Relaxed structures from a DFT study of these cases:
- N on O's site with added F near the interface of amorphous SiO2 on amorphous InGaZnO4 (model 2)
- N on O's site near the interface of amorphous SiO2 on amorphous InGaZnO4 (model 2)

They can include metastable forms and reference structures, such as a clean host or a free molecule. Learned potentials proposed many of the starting structures, and made any amorphous part.

A periodic cell (FGa20In20NO149Si35Zn20, charge +4), relaxed in r2SCAN:
246
Lattice="11 0 0 0 11 0 0 0 26.7144" pbc="T T T"
In 8.21 5.702 0.014
O 6.971 1.428 0.145
O 1.266 6.901 0.112
In 10.874 9.18 0.1
Zn 8.96 1.228 0.172
Zn 10.755 3.473 0.557
O 7.182 3.925 0.595
O 6.542 6.899 0.696
O 6.678 9.484 0.891
Zn 5.839 0.214 1.005
Zn 2.809 7.756 1.023
Ga 2.499 10.595 1.046
O 9.608 10.632 1.021
O 9.848 7.947 1.474
Zn 10.969 6.357 1.646
O 4.168 0.012 1.811
Zn 2.469 2.531 1.793
O 9.585 2.481 1.835
O 3.761 6.344 1.759
O 1.529 9.128 1.765
O 1.028 4.162 1.98
O 9.09 5.428 2.018
O 1.519 0.891 2.091
In 8.385 9.282 2.224
Zn 10.334 0.716 2.527
In 7.883 3.471 2.64
In 5.566 6.752 2.584
O 3.578 3.381 3.045
O 6.551 1.97 3.175
In 2.733 5.268 3.216
O 7.268 7.806 3.332
O 1.038 6.745 3.385
Ga 8.368 6.29 3.494
Ga 1.56 8.55 3.547
Ga 4.394 10.258 3.506
In 0.009 3.403 3.636
O 6.745 5.171 3.575
O 8.767 10.803 3.599
O 3.426 8.708 3.822
O 6.137 10.183 4.033
Zn 1.677 0.574 4.097
Zn 4.828 2.418 4.141
O 0.035 1.49 4.34
O 3.542 0.628 4.403
Ga 7.177 0.725 4.415
O 9.186 3.884 4.387
O 4.368 6.297 4.465
O 0.734 9.79 4.623
O 1.559 4.518 4.991
O 9.284 6.8 4.989
Ga 5.802 5.247 5.289
Zn 9.825 10.924 5.289
Zn 6.656 8.729 5.367
In 0.294 6.272 5.465
Ga 3.716 7.688 5.629
O 8.357 1.147 5.813
O 5.783 1.498 5.758
O 4.629 3.881 5.798
O 1.803 7.691 5.918
O 6.595 6.801 6.071
Ga 2.822 3.77 6.194
O 4.773 9.094 6.295
In 4.164 0.371 6.396
In 9.043 3.036 6.387
O 7.301 4.372 6.391
O 8.165 9.487 6.376
Ga 8.345 5.993 6.488
Ga 1.037 9.434 6.517
O 2.591 1.977 6.65
O 10.058 5.221 6.853
O 10.943 10.957 6.903
Zn 6.083 2.904 7.199
O 3.995 6.635 7.246
O 2.518 10.293 7.255
Zn 7.465 0.183 7.44
Ga 0.958 1.369 7.426
O 10.768 2.792 7.565
O 10.84 8.408 7.671
Ga 8.981 8.659 7.789
O 2.435 4.353 7.918
Zn 5.814 6.718 7.958
O 5.551 0.007 8.175
O 7.79 2.157 8.157
Zn 0.283 4.532 8.231
O 8.218 6.937 8.159
In 4.017 9.403 8.449
Ga 2.754 6.181 8.502
Zn 3.103 2.716 8.927
O 5.087 2.821 8.936
O 0.99 6.088 9.124
O 8.268 9.841 9.052
O 1.61 1.5 9.177
O 6.338 5.285 9.226
Ga 0.646 7.935 9.325
O 2.589 8.049 9.325
O 5.366 8.089 9.465
Ga 8.036 5.855 9.717
Ga 8.343 2.545 9.826
F 9.931 7.54 10.037
In 5.346 0.987 10.05
O 3.651 10.743 10.145
O 3.688 5.764 10.179
Zn 9.702 10.597 10.15
O 9.796 1.512 10.335
Ga 5.117 4.325 10.284
O 8.901 4.29 10.274
Ga 0.535 2.066 10.508
In 6.995 8.87 10.592
O 0.318 9.456 10.566
Ga 4.133 7.494 10.831
O 3.568 3.254 10.865
O 7.091 2.007 11.144
O 0.709 3.818 11.077
Ga 2.393 4.595 11.207
O 7.924 6.99 11.155
In 2.063 10.328 11.329
O 5.92 10.523 11.546
O 8.589 9.835 11.707
Zn 9.907 4.23 11.942
O 1.087 1.084 11.967
O 5.771 4.719 12.032
O 0.324 6.697 12.007
O 3.062 8.47 12.032
O 5.561 7.838 12.158
In 9.946 8.396 12.182
In 7.47 0.389 12.682
O 2.676 5.575 12.692
Zn 6.788 3.308 12.757
N 10.826 5.81 12.827
In 6.959 6.329 12.873
In 4.65 9.541 13.084
Zn 1.94 7.336 13.273
O 8.286 4.567 13.522
O 0.654 8.923 13.475
O 2.731 10.595 13.568
O 8.684 7.507 13.747
O 9.147 0.615 13.803
O 6.266 1.858 13.829
In 1.011 2.009 13.754
O 10.371 3.226 13.752
O 0.203 5.878 13.959
In 3.766 5.11 14.301
Si 1.498 9.945 14.415
O 5.953 10.449 14.372
O 2.654 3.06 14.489
O 5.606 6.166 14.519
Si 9.232 3.896 14.736
O 0.461 0.176 14.865
Si 5.829 0.909 15.081
O 2.609 6.72 15.111
Si 9.773 10.974 15.108
Si 8.638 8.014 15.306
O 9.412 9.43 15.342
O 8.222 2.905 15.487
O 4.351 1.321 15.621
O 7.063 8.043 15.71
O 4.513 8.312 15.706
O 2.027 9.22 15.746
Si 5.71 7.206 15.796
Si 3.394 2.575 15.871
O 9.953 4.693 15.955
O 4.279 3.993 16.122
Si 2.958 7.948 16.124
O 9.456 0.795 16.446
O 6.812 0.971 16.361
O 9.303 7.085 16.415
Si 8.187 1.772 16.647
O 2.314 2.287 16.992
O 5.476 6.216 17.055
Si 9.603 5.707 17.195
Si 4.962 4.742 17.481
O 2.846 7.63 17.67
O 6.136 3.784 17.956
O 8.354 5.098 18.026
O 8.305 2.425 18.103
O 0.514 0.86 18.261
O 10.752 6.043 18.264
Si 1.777 1.869 18.474
O 3.779 4.823 18.543
Si 7.62 3.789 18.639
O 1.312 3.215 19.224
O 2.957 1.095 19.279
Si 2.755 7.941 19.267
O 9.927 9.766 19.277
Si 10.839 0.1 19.536
O 3.197 9.459 19.548
O 1.266 7.58 19.742
Si 0.022 6.555 19.796
Si 3.912 5.368 20.091
O 3.75 6.964 20.06
O 7.556 3.758 20.239
Si 2.703 10.818 20.276
O 9.916 1.15 20.363
O 9.838 7.43 20.482
O 1.11 10.705 20.476
O 5.393 5.099 20.578
Si 9.393 8.982 20.641
Si 1.342 3.957 20.668
O 0.302 5.203 20.657
O 2.812 4.58 20.95
O 7.8 9.006 20.988
Si 6.565 4.363 21.381
O 3.397 0.06 21.699
Si 9.423 0.589 21.809
O 1.072 2.822 21.786
O 9.937 9.999 21.845
O 7.807 0.501 21.909
O 7.321 5.479 22.234
O 5.656 9.872 22.18
Si 7.255 9.979 22.193
O 5.89 3.195 22.273
O 10.045 1.549 22.945
Si 4.439 10.676 22.862
Si 0.48 2.268 23.171
O 9.546 4.926 23.447
O 8.835 7.363 23.42
Si 8.214 5.863 23.51
O 5.046 1.006 23.559
Si 5.356 2.584 23.652
O 7.795 9.677 23.706
O 1.371 1.204 24.035
O 3.731 9.759 24.002
O 3.946 3.252 24.188
O 0.484 3.493 24.226
O 0.857 6.019 24.39
Si 8.819 8.638 24.411
Si 10.719 4.87 24.521
O 6.477 2.891 24.796
O 7.418 5.638 24.872
O 3.11 7.314 24.949
O 10.244 9.18 24.885
Si 3.933 8.701 25.196
O 5.519 8.394 25.365
Si 2.003 6.264 25.496
Si 1.132 1.256 25.64
Si 3.438 3.417 25.706
O 8.103 8.157 25.838
O 2.739 4.856 25.92
O 10.151 4.894 26.081
O 10.707 1.841 26.152
O 2.339 2.285 26.282
O 1.379 10.786 26.274
Si 6.332 2.884 26.404
Si 6.631 8.264 26.512
O 4.715 3.083 26.7
O 3.481 9.238 26.662

A periodic cell (FGa20In20NO149Si35Zn20, charge +3, net moment 1 μB), relaxed in r2SCAN:
246
Lattice="11 0 0 0 11 0 0 0 26.7144" pbc="T T T"
O 4.737 3.096 0.009
In 8.272 5.727 0.099
O 1.34 6.955 0.113
In 10.95 9.143 0.107
Zn 8.961 1.176 0.221
O 6.971 1.426 0.165
Zn 10.669 3.462 0.623
O 7.198 3.933 0.628
O 6.604 6.91 0.738
Zn 5.856 0.162 0.965
O 6.749 9.469 0.957
Zn 2.875 7.757 1.088
Ga 2.534 10.611 1.056
O 9.685 10.594 1.051
O 9.873 7.876 1.407
Zn 0.043 6.336 1.692
O 4.206 0.025 1.815
O 9.49 2.43 1.821
Zn 2.338 2.667 1.768
O 3.88 6.38 1.832
O 1.587 9.15 1.785
O 0.93 4.216 2.008
O 1.56 0.932 2.068
O 9.101 5.405 2.116
In 8.49 9.229 2.286
Zn 10.428 0.777 2.494
In 7.887 3.47 2.693
In 5.699 6.75 2.658
O 3.407 3.439 3.124
O 6.514 2.024 3.317
In 2.775 5.396 3.33
O 1.153 6.774 3.307
O 7.435 7.731 3.454
Ga 4.465 10.284 3.503
Ga 1.633 8.545 3.585
O 8.824 10.82 3.61
O 6.761 5.145 3.686
Ga 8.497 6.139 3.733
In 0.063 3.628 3.82
O 3.51 8.746 3.853
O 6.203 10.169 4.028
Zn 1.796 0.703 4.053
Zn 4.769 2.469 4.089
O 0.148 1.641 4.281
O 3.674 0.7 4.414
Ga 7.228 0.721 4.456
O 9.174 4.033 4.459
O 4.417 6.316 4.54
O 0.852 9.923 4.535
Zn 9.969 0.172 5.192
O 1.516 4.659 5.211
O 9.37 6.745 5.261
Ga 5.789 5.222 5.388
Zn 6.646 8.71 5.381
O 8.483 1.303 5.719
Ga 3.761 7.724 5.678
O 4.614 3.769 5.759
O 1.843 7.804 5.824
O 5.958 1.272 6.025
In 0.297 6.35 6.159
O 6.602 6.806 6.169
Ga 2.809 3.746 6.266
In 4.163 0.323 6.439
O 4.785 9.115 6.378
Ga 1.051 9.519 6.396
O 7.204 4.359 6.502
O 7.971 9.61 6.475
O 2.594 1.934 6.614
In 9.077 3.08 6.55
Ga 8.277 5.971 6.674
O 10.975 10.995 6.828
O 9.837 5.033 7.202
O 4.058 6.553 7.227
Zn 6.082 2.871 7.27
O 2.502 10.268 7.332
Zn 7.306 0.278 7.366
O 10.723 8.41 7.429
Ga 1.033 1.308 7.492
O 10.839 2.71 7.728
Ga 8.886 8.744 7.779
O 2.544 4.255 8.046
Zn 5.834 6.741 8.077
O 7.809 2.081 8.193
O 0.985 6.305 8.279
O 8.219 6.99 8.314
O 5.325 0.059 8.38
Ga 2.823 6.106 8.469
Zn 0.243 4.436 8.567
In 3.987 9.436 8.61
Zn 3.192 2.648 8.973
O 5.154 2.84 9.023
Ga 0.748 8.161 9.046
O 1.766 1.387 9.212
O 8.256 9.781 9.168
O 6.349 5.335 9.436
O 2.628 7.953 9.353
O 5.323 8.057 9.522
Ga 8.132 5.79 9.834
Ga 8.31 2.413 9.892
O 0.509 9.859 9.868
O 3.591 5.669 10.245
In 5.256 1.004 10.258
Zn 9.713 10.441 10.29
O 9.77 1.409 10.428
Ga 0.514 1.959 10.4
O 8.802 4.13 10.386
Ga 5.123 4.299 10.387
O 10.473 7.643 10.36
N 10.328 6.31 10.464
O 0.717 3.834 10.588
In 7.032 8.8 10.639
O 3.729 10.487 10.685
Ga 4.021 7.456 10.878
O 3.663 3.105 10.972
O 7.043 2.007 11.222
Ga 2.39 4.383 11.211
O 7.947 6.968 11.261
In 1.821 10.236 11.408
O 6.106 10.506 11.527
O 10.493 6.06 11.771
Zn 9.994 4.184 11.948
O 8.705 9.667 11.865
O 1.146 1.218 11.96
O 5.469 7.847 12.142
O 2.859 8.213 12.148
O 5.561 4.689 12.285
In 9.832 8.063 12.614
In 7.575 0.316 12.737
Zn 6.845 3.301 12.792
O 2.373 5.218 12.781
In 6.845 6.344 12.93
In 4.55 9.66 12.852
O 0.541 9.37 13.014
Zn 1.804 7.006 13.322
O 8.264 4.569 13.509
O 2.746 10.61 13.601
O 10.491 3.423 13.73
O 9.233 0.728 13.844
O 6.313 1.836 13.848
In 0.999 1.994 13.806
F 0.038 7.036 14.04
O 8.341 7.448 13.998
In 3.898 4.987 14.128
Si 1.44 9.919 14.262
O 5.901 10.417 14.293
O 2.712 2.939 14.481
O 5.577 6.243 14.6
Si 9.276 4.015 14.709
O 0.493 0.141 14.93
Si 5.854 0.853 15.059
O 2.66 6.449 15.116
Si 9.801 10.973 15.126
O 9.309 9.443 15.257
O 1.766 8.883 15.431
O 8.412 2.937 15.528
Si 8.43 8.086 15.494
O 4.412 1.265 15.684
O 9.944 4.965 15.84
O 4.332 8.306 15.778
Si 3.449 2.526 15.873
Si 5.578 7.274 15.888
Si 2.802 7.777 16.032
O 6.885 8.198 15.976
O 4.336 3.945 16.079
O 6.906 0.939 16.289
O 9.503 0.754 16.493
Si 8.251 1.766 16.64
O 9.14 7.246 16.647
O 2.367 2.284 17.011
O 5.38 6.227 17.113
Si 9.601 5.81 17.207
Si 4.963 4.704 17.446
O 2.562 7.628 17.599
O 6.193 3.806 17.904
O 8.447 5.046 18.043
O 8.299 2.384 18.119
O 0.564 0.855 18.269
O 10.79 6.105 18.251
Si 1.829 1.864 18.486
O 3.809 4.676 18.549
Si 7.647 3.773 18.634
O 1.343 3.195 19.247
Si 2.708 7.919 19.191
O 3.001 1.079 19.294
O 9.958 9.774 19.282
Si 10.877 0.104 19.54
O 3.177 9.432 19.477
Si 0.023 6.553 19.809
O 3.799 6.944 19.853
O 1.294 7.543 19.856
Si 3.925 5.356 20.041
O 7.537 3.77 20.236
Si 2.732 10.781 20.257
O 9.96 1.161 20.367
O 9.838 7.436 20.484
O 1.141 10.699 20.485
O 5.381 5.126 20.626
O 0.249 5.169 20.637
Si 9.419 8.994 20.645
Si 1.343 3.97 20.672
O 2.785 4.664 20.934
O 7.83 9.027 20.999
Si 6.564 4.371 21.397
O 3.439 10.988 21.681
Si 9.464 0.604 21.813
O 1.112 2.855 21.818
O 9.971 10.012 21.846
O 7.846 0.521 21.914
O 5.709 9.875 22.215
Si 7.304 9.998 22.215
O 5.894 3.193 22.284
O 7.337 5.449 22.286
O 10.08 1.567 22.949
Si 4.471 10.665 22.871
Si 0.509 2.291 23.196
O 8.821 7.373 23.429
O 9.584 4.951 23.486
O 5.043 1.017 23.554
Si 8.233 5.861 23.557
Si 5.367 2.591 23.669
O 7.862 9.713 23.723
O 3.777 9.759 24.023
O 1.394 1.226 24.06
O 3.962 3.263 24.211
O 0.501 3.503 24.264
O 0.9 6.026 24.419
Si 8.86 8.644 24.427
Si 10.753 4.888 24.566
O 6.488 2.89 24.815
O 7.476 5.641 24.942
O 3.178 7.315 24.936
O 10.301 9.149 24.888
Si 3.982 8.705 25.221
O 5.572 8.416 25.409
Si 2.058 6.292 25.509
Si 1.148 1.275 25.667
Si 3.464 3.438 25.732
O 8.141 8.186 25.852
O 2.788 4.885 25.951
O 10.19 4.916 26.126
O 10.719 1.837 26.19
O 2.344 2.327 26.303
O 1.425 10.802 26.276
Si 6.354 2.895 26.429
Si 6.687 8.27 26.552
O 3.52 9.239 26.68

A periodic cell (FGa20In20NO149Si35Zn20, charge +3, net moment 1 μB), relaxed in r2SCAN:
246
Lattice="11 0 0 0 11 0 0 0 26.7144" pbc="T T T"
O 3.489 9.142 0.007
O 4.701 3.074 0.052
O 1.25 6.853 0.126
In 10.878 9.142 0.141
Zn 8.925 1.219 0.228
O 6.934 1.381 0.392
Zn 10.738 3.46 0.537
O 7.183 3.892 0.64
O 6.52 6.858 0.725
O 6.734 9.459 0.825
O 9.608 10.615 0.982
Zn 2.786 7.694 1.097
Ga 2.531 10.516 1.094
Zn 5.919 0.129 1.435
Zn 10.938 6.347 1.65
O 9.83 7.961 1.557
Zn 2.423 2.514 1.688
O 3.782 6.263 1.751
O 1.468 9.083 1.762
O 9.633 2.46 1.877
O 1.037 4.151 1.909
O 4.109 10.915 1.947
O 9.072 5.452 1.988
O 1.506 0.853 2.107
In 8.363 9.332 2.239
Zn 10.476 0.672 2.456
In 5.57 6.716 2.611
In 7.972 3.537 2.673
O 3.478 3.314 3.016
In 2.73 5.243 3.208
O 6.634 2.157 3.407
O 0.995 6.684 3.373
O 7.269 7.83 3.389
O 6.338 10.424 3.446
Ga 8.432 6.322 3.514
In 0.099 3.381 3.6
O 6.808 5.214 3.596
Ga 1.51 8.5 3.561
O 8.963 10.821 3.577
O 3.388 8.582 3.665
Ga 4.507 10.102 3.689
Zn 4.811 2.38 4.006
Zn 1.896 0.622 4.085
Ga 7.348 0.748 4.399
O 0.29 1.565 4.441
O 9.332 4.031 4.353
O 3.761 0.638 4.484
O 4.406 6.222 4.492
O 0.855 9.851 4.628
O 1.625 4.501 4.992
O 9.296 6.845 5.046
Zn 10.112 0.047 5.197
Ga 5.866 5.194 5.304
Zn 6.833 8.634 5.254
In 0.297 6.193 5.508
Ga 3.743 7.721 5.54
O 8.659 1.278 5.65
O 4.951 9.211 5.562
O 4.737 3.692 5.664
O 1.789 7.668 5.792
O 6.162 1.069 6.057
Ga 2.912 3.703 6.133
O 6.609 6.798 6.156
O 7.334 4.369 6.343
O 8.189 9.562 6.293
In 9.192 3.136 6.356
In 4.292 0.245 6.492
Ga 1.099 9.377 6.524
Ga 8.342 6.016 6.551
O 2.703 1.913 6.661
O 10.016 5.169 6.877
O 0.086 10.938 6.932
Zn 7.699 0.335 7.248
Zn 6.212 2.845 7.154
O 3.988 6.843 7.224
O 2.723 9.971 7.202
Ga 1.04 1.394 7.43
O 10.921 2.83 7.568
O 10.855 8.387 7.677
Ga 9.018 8.741 7.694
O 2.672 4.35 7.841
O 7.962 2.198 8.039
Zn 5.77 6.899 7.998
O 8.395 7.027 8.197
Ga 2.81 6.13 8.444
O 5.029 0.146 8.495
Zn 0.058 4.522 8.472
Zn 3.244 2.694 8.746
O 5.186 2.966 8.815
O 0.996 6.127 8.84
In 3.709 9.646 9.007
O 8.261 9.877 8.972
O 1.851 1.37 9.146
O 6.426 5.451 9.173
Ga 0.696 7.906 9.348
O 2.615 7.935 9.501
O 5.286 8.2 9.49
Ga 8.483 2.598 9.737
Ga 8.107 5.941 9.73
O 9.172 4.403 9.917
O 9.931 1.454 10.045
Zn 9.778 10.537 10.012
Ga 5.298 4.345 10.18
O 3.726 5.641 10.174
O 0.442 9.586 10.19
In 5.188 1.223 10.299
Ga 0.675 1.888 10.434
In 6.996 8.976 10.546
O 0.94 3.692 10.801
O 7.051 2.152 10.871
O 3.878 3.048 10.911
O 10.632 7.23 10.946
Ga 4.065 7.419 10.897
O 3.642 10.637 10.949
Ga 2.624 4.341 11.239
O 8.005 7.128 11.158
O 6.162 10.691 11.487
Zn 10.241 4.278 11.737
N 10.917 6.168 11.723
O 8.743 9.915 11.672
In 1.765 10.115 11.701
O 5.956 4.784 11.896
O 0.998 1.07 12.052
F 9.016 2.764 12.126
O 5.524 7.958 12.093
O 2.929 8.258 12.181
In 7.808 0.688 12.422
In 9.696 8.386 12.614
Zn 7.064 3.46 12.709
O 2.626 5.392 12.699
In 4.62 9.788 12.829
In 6.833 6.444 12.882
O 10.894 6.581 13.005
Zn 1.795 7.151 13.302
O 0.569 9.163 13.405
O 6.455 1.889 13.636
O 8.223 4.885 13.627
O 9.391 0.771 13.813
In 0.648 2.043 13.799
O 10.608 3.792 13.806
O 2.727 10.521 13.774
O 8.293 7.644 13.981
O 5.873 10.479 14.313
In 3.566 5.077 14.429
O 2.439 2.994 14.548
O 5.379 6.273 14.518
Si 1.446 9.959 14.555
Si 9.305 4.277 14.694
Si 5.902 0.978 14.887
O 0.47 0.202 15.069
Si 9.777 0.051 15.184
O 2.308 6.605 15.184
O 9.175 9.57 15.321
O 4.431 1.442 15.405
O 8.511 3.075 15.432
Si 8.301 8.207 15.515
Si 3.317 2.491 15.82
Si 5.444 7.251 15.849
O 4.187 8.267 15.847
O 9.896 5.185 15.903
O 6.74 8.184 15.935
O 1.682 9.059 15.856
O 6.881 1.171 16.168
O 4.132 3.953 16.158
Si 2.665 7.826 16.218
O 9.45 0.879 16.504
Si 8.242 1.948 16.555
O 9.03 7.416 16.694
O 2.385 2.055 17.028
O 5.267 6.189 17.067
Si 9.474 5.971 17.261
Si 4.844 4.695 17.494
O 2.551 7.482 17.765
O 6.094 3.818 17.922
O 8.297 2.551 18.037
O 8.281 5.21 18.052
O 0.509 0.725 18.317
O 10.668 6.207 18.308
Si 1.784 1.73 18.499
Si 7.57 3.867 18.614
O 3.712 4.688 18.613
O 1.301 3.099 19.204
O 2.937 0.982 19.361
Si 2.662 7.823 19.353
O 9.909 9.658 19.356
Si 10.809 0.004 19.599
O 3.11 9.345 19.598
Si 10.943 6.494 19.89
O 3.756 6.871 20.045
O 1.244 7.439 20.004
Si 3.831 5.27 20.142
O 7.495 3.766 20.211
Si 2.658 10.709 20.347
O 9.861 1.058 20.397
Si 1.242 3.853 20.643
O 0.135 5.04 20.596
O 9.775 7.352 20.616
O 1.064 10.63 20.569
O 5.261 4.939 20.72
Si 9.349 8.909 20.727
O 2.658 4.566 20.975
O 7.755 8.946 21.055
Si 6.551 4.31 21.418
O 1.004 2.717 21.767
O 3.368 10.946 21.759
Si 9.376 0.524 21.858
O 9.891 9.938 21.919
O 7.761 0.434 21.976
O 7.315 5.485 22.184
O 5.628 9.78 22.264
Si 7.222 9.909 22.272
O 6.043 3.123 22.389
Si 4.416 10.607 22.928
O 10.001 1.492 22.984
Si 0.444 2.204 23.184
O 9.538 4.881 23.408
O 8.833 7.309 23.429
Si 8.2 5.812 23.484
O 5.035 0.953 23.571
Si 5.423 2.504 23.73
O 7.782 9.608 23.778
O 1.348 1.155 24.049
O 3.707 9.727 24.087
O 4.025 3.225 24.228
O 0.467 3.453 24.208
O 0.837 5.976 24.397
Si 8.822 8.559 24.45
Si 10.696 4.828 24.501
O 7.384 5.533 24.824
O 6.508 2.709 24.927
O 10.245 9.095 24.925
O 3.088 7.269 24.953
Si 3.929 8.636 25.248
O 5.515 8.306 25.369
Si 1.983 6.225 25.507
Si 1.136 1.208 25.66
Si 3.462 3.394 25.725
O 8.103 8.006 25.848
O 2.73 4.816 25.911
O 10.102 4.849 26.048
O 10.715 1.804 26.174
O 2.349 2.254 26.272
O 1.413 10.753 26.305
Si 6.316 2.792 26.533
Si 6.629 8.212 26.52
In 8.161 5.662 26.692

A periodic cell (FGa20In20NO149Si35Zn20, charge +3, net moment 1 μB), relaxed in r2SCAN:
246
Lattice="11 0 0 0 11 0 0 0 26.7144" pbc="T T T"
In 10.978 9.071 0.033
In 8.319 5.803 0.107
O 1.342 6.956 0.063
Zn 8.986 1.126 0.214
O 7.002 1.438 0.159
Zn 10.657 3.441 0.589
O 7.244 3.947 0.597
O 6.581 6.914 0.72
Zn 5.865 0.174 0.933
O 6.745 9.474 0.897
O 9.724 10.524 0.984
Zn 2.863 7.695 1.111
Ga 2.534 10.545 1.063
O 9.822 7.758 1.243
Zn 2.331 2.607 1.7
Zn 0.059 6.285 1.654
O 9.544 2.375 1.841
O 3.891 6.311 1.81
O 1.558 9.097 1.792
O 4.218 10.988 1.784
O 0.946 4.162 1.961
O 1.586 0.865 2.096
O 9.131 5.357 2.105
In 8.497 9.164 2.176
Zn 10.511 0.686 2.45
In 7.925 3.454 2.638
In 5.711 6.676 2.647
O 3.392 3.363 3.068
O 6.578 1.992 3.303
In 2.787 5.333 3.311
O 1.163 6.716 3.252
O 7.483 7.679 3.398
Ga 4.534 10.216 3.458
O 8.917 10.728 3.51
Ga 1.637 8.484 3.607
O 6.799 5.087 3.655
Ga 8.542 6.089 3.724
In 0.095 3.505 3.752
O 3.529 8.701 3.797
O 6.311 10.153 3.858
Zn 4.8 2.409 3.95
Zn 1.891 0.663 4.118
Ga 7.355 0.648 4.327
O 0.207 1.55 4.305
O 3.802 0.639 4.402
O 9.237 4.024 4.425
O 4.423 6.234 4.518
O 0.884 9.86 4.598
Zn 10.046 10.974 5.122
O 1.572 4.546 5.168
O 9.436 6.699 5.238
Zn 6.799 8.672 5.24
Ga 5.808 5.127 5.362
O 8.609 1.283 5.553
O 4.685 3.602 5.625
Ga 3.821 7.72 5.629
O 1.86 7.689 5.739
O 6.63 6.75 6.034
Ga 2.875 3.527 6.121
In 0.36 6.198 6.131
O 5 9.072 6.139
O 6.126 1.033 6.256
O 8.265 9.54 6.258
In 4.278 0.134 6.413
In 9.131 3.094 6.434
O 2.512 1.74 6.451
O 7.217 4.3 6.497
Ga 1.068 9.342 6.47
Ga 8.262 5.967 6.626
O 10.917 10.812 6.887
Zn 7.787 0.26 7.177
O 9.811 5.057 7.231
O 4.12 6.623 7.196
O 2.604 10.059 7.201
Ga 0.928 1.249 7.343
Zn 6.264 2.712 7.338
O 10.958 2.779 7.483
O 10.864 8.245 7.62
Ga 9.032 8.715 7.687
O 3.029 3.974 7.927
Zn 5.855 7.113 7.96
O 8.095 2.002 8.084
O 1.21 6.008 8.219
O 8.115 7.127 8.154
Ga 3.028 5.783 8.316
O 4.445 0.752 8.612
Zn 0.083 4.357 8.642
Zn 3.124 2.266 8.815
O 8.241 9.813 8.988
In 3.516 9.876 9.042
O 1.575 1.062 9.114
Ga 0.668 7.594 9.302
O 6.097 2.975 9.393
O 6.368 5.748 9.414
O 5.122 8.418 9.417
F 10.119 6.504 9.635
O 2.453 8.133 9.582
Ga 8.207 5.965 9.713
Ga 8.141 2.517 9.849
O 3.714 5.706 10.127
O 8.849 4.233 10.229
Zn 9.607 10.486 10.204
O 9.69 1.41 10.292
Ga 5.335 4.47 10.277
Ga 0.479 1.786 10.385
In 5.173 1.358 10.524
O 0.825 3.616 10.469
In 6.923 8.909 10.498
O 10.979 8.992 10.567
O 3.787 3.112 10.651
Ga 3.961 7.535 10.778
O 1.195 6.134 11.025
O 3.453 10.625 11.044
Ga 2.446 4.457 11.08
O 8.141 7.122 11.195
O 6.009 10.66 11.365
O 7.263 2.046 11.534
In 1.602 9.882 11.672
Zn 10.021 4.241 11.791
N 0.188 5.817 11.834
O 8.544 9.761 11.761
O 0.923 0.945 11.955
O 5.554 7.993 12.016
O 5.798 4.742 12.112
O 2.968 8.179 12.278
In 9.782 8.213 12.374
In 7.554 0.307 12.697
O 2.809 5.018 12.77
In 6.898 6.49 12.816
In 4.459 9.772 12.829
Zn 7.077 3.408 12.869
O 0.14 6.627 12.897
O 8.416 4.759 13.399
Zn 2.134 6.778 13.411
O 0.423 9.229 13.381
In 0.895 1.897 13.74
O 10.534 3.47 13.65
O 9.163 0.8 13.845
O 2.619 10.546 13.777
In 4.368 4.43 13.9
O 8.431 7.559 13.905
O 5.786 0.055 13.998
O 5.665 2.706 14.088
O 5.555 6.172 14.439
O 2.57 2.803 14.473
Si 1.342 9.918 14.537
Si 9.382 4.163 14.619
O 0.367 0.196 15.04
Si 5.608 1.332 15.015
Si 9.682 0.069 15.17
O 2.346 6.5 15.262
O 9.101 9.585 15.326
O 8.423 3.119 15.391
Si 8.338 8.162 15.416
O 4.205 8.272 15.556
Si 5.447 7.235 15.695
O 6.747 8.194 15.734
O 9.986 5.106 15.788
O 1.66 9.026 15.812
O 4.234 1.332 15.862
Si 3.202 2.571 15.94
O 6.806 1.271 16.085
O 4.077 3.992 16.134
Si 2.701 7.801 16.11
O 9.363 0.907 16.491
Si 8.177 1.989 16.536
O 9.043 7.34 16.583
O 5.252 6.266 16.974
O 2.106 2.348 17.051
Si 9.525 5.913 17.154
Si 4.772 4.794 17.429
O 2.769 7.646 17.698
O 6.03 3.925 17.893
O 8.305 5.177 17.913
O 8.188 2.566 18.023
O 10.673 6.176 18.244
O 0.406 0.876 18.323
Si 1.652 1.903 18.537
Si 7.51 3.928 18.565
O 3.688 4.844 18.597
O 2.851 1.14 19.328
O 1.187 3.243 19.287
Si 2.682 7.978 19.275
O 9.845 9.797 19.319
Si 10.756 0.122 19.601
O 3.118 9.5 19.568
Si 10.947 6.62 19.797
O 1.193 7.639 19.786
Si 3.828 5.41 20.131
O 3.673 7.007 20.087
O 7.47 3.901 20.168
Si 2.626 10.848 20.312
O 9.838 1.177 20.43
O 9.751 7.461 20.502
O 1.034 10.733 20.538
O 0.202 5.256 20.645
Si 1.241 4.013 20.708
O 5.288 5.151 20.691
Si 9.312 9.008 20.673
O 2.709 4.637 20.988
O 7.722 9.04 21.011
Si 6.516 4.403 21.39
O 3.342 0.078 21.732
O 0.972 2.889 21.838
Si 9.36 0.606 21.874
O 9.864 10.013 21.885
O 7.742 0.529 21.97
O 5.6 9.882 22.214
Si 7.196 10 22.232
O 5.908 3.171 22.253
O 7.3 5.45 22.303
Si 4.391 10.698 22.892
O 10.004 1.545 23.017
Si 0.437 2.28 23.221
O 8.796 7.372 23.4
O 9.575 4.952 23.477
O 5.025 1.024 23.575
Si 8.219 5.858 23.558
Si 5.382 2.593 23.651
O 7.767 9.688 23.728
O 1.367 1.214 24.041
O 3.711 9.792 24.056
O 3.987 3.288 24.192
O 0.459 3.477 24.304
O 0.901 6.002 24.383
Si 8.816 8.645 24.396
Si 10.739 4.884 24.561
O 6.515 2.887 24.788
O 10.258 9.164 24.84
O 3.167 7.301 24.876
O 7.494 5.639 24.958
Si 3.948 8.691 25.207
O 5.54 8.409 25.368
Si 2.062 6.276 25.467
Si 1.17 1.246 25.655
Si 3.489 3.437 25.715
O 8.108 8.169 25.818
O 2.787 4.874 25.933
O 10.199 4.927 26.126
O 10.748 1.798 26.206
O 2.378 2.3 26.277
O 1.455 10.772 26.26
Si 6.392 2.911 26.402
Si 6.652 8.262 26.512
O 4.771 3.108 26.7
O 3.497 9.168 26.689
